Mg6NiPd5 in P-3m1 was studied in r2SCAN, from the optical spectrum, where its ħω_p (Drude) equals 6.83 eV.